When Ga₂SiS in No. 122 is calculated with TASK, the calculated TASK lowest direct band gap minus fundamental band gap is 0.23 eV.